Calculated properties

the reaction cyclo[C(CH2)CCCCHCH]* → cyclo[C(CH)CCCCHCH]* + H* on Ru(10-15) | RPBE//rev-vdW-DF2 (remark: not checked against measurements) | energy change of the surface reaction, each species adsorbed on its own: 0.21 eV
surface reaction CH₂CH* + O* ⟶ C₂H₂* + OH* on the Mo(111) slab | optB88-vdW//rev-vdW-DF2 (remark: not checked against measurements) | energy change of the surface reaction, each species adsorbed on its own: -0.05 eV
methylated amorphous SiO₂ as a model for SiOCH, with 2.8 Si–CH₃ nm⁻² and 1.4 OH nm⁻², reaction O-[C3H9Si]* + Ta(NtBu)(NMe2)3 → O-Ta(NtBu)(NMe2)2* + [C3H9Si]NMe2 (Ta(NtBu)(NMe2)3 = (tert-butylimido)tris(dimethylamido)tantalum) at a full inhibitor layer of (dimethylamino)trimethylsilane (bound by SiMe3(NMe2) + H* → SiC3H9* + C2H7N; 0.7 per nm²), 1.45 nm² cell | ωB97M-V//r²SCAN+rVV10 (remark: not checked against measurements; one patch of a glass that a learned potential made; the slab may have a lower form) | final-state energy with products adsorbed, relative to reactants at infinite separation: -0.66 eV | ΔEr for non-interacting reactants going to non-interacting products: -0.42 eV
Al(CH₃)₂_ads + RhCl(CO)₂_ads → Al(CH₃)₂Cl_ads + Rh(CO)₂_ads over Rh(111) | r²SCAN+rVV10//rev-vdW-DF2 (remark: this method puts whole depositions too far uphill; the slab's lower magnetic state isn't used) | energy change of the surface reaction, each species adsorbed on its own: -0.06 eV
surface reaction CCHCHCO* + O* ⟶ CCCHCO* + OH* on the W(110) slab | optB88-vdW//rev-vdW-DF2 (remark: not checked against measurements) | energy change of the surface reaction, each species adsorbed on its own: 1.38 eV
amorphous Si₃N₄ with 4.3×10¹⁴ cm⁻² NH₂ and 4.3×10¹⁴ cm⁻² NH, reaction [C5H7O2]* + MoO2Br2 → Br* + [C5H7O2]MoO2Br at a full inhibitor layer of acetylacetone (enol) (bound by Hacac + NH2* → C5H7O2* + NH3; 3.4 per nm²), 1.16 nm² cell | HSE06-D3(BJ)//r²SCAN+rVV10 (remark: not checked against measurements; its edge-sharing tetrahedra may be unusually reactive; one patch of a glass that a learned potential made; the slab has a lower form) | final-state energy with products adsorbed, relative to reactants at infinite separation: -0.84 eV | ΔEr for non-interacting reactants going to non-interacting products: 0.13 eV
bare TiN(100) surface, reaction [C4H10N]* + MoCl5 → Cl* + [C4H10N]MoCl4 at a full inhibitor layer of butylamine (bound by BuNH2 → C4H10N* + ½ H2; 5.6 per nm²), 1.78 nm² cell | rev-vdW-DF2//r²SCAN+rVV10 (remark: not checked against measurements; in the adsorbed product the ligand only bridges to the surface) | final-state energy with products adsorbed, relative to reactants at infinite separation: -1.29 eV
Al(N(CH₃)₂)(Me-amd) dissociation to Al(N(CH₃)₂) + Me-amd on NiAl(110) (Al/Ni-terminated, all species adsorbed), Me-amd: N,N'-dimethylacetamidinate | rev-vdW-DF2 (remark: this method puts whole depositions too far uphill) | energy change of the surface reaction, each species adsorbed on its own: 0.95 eV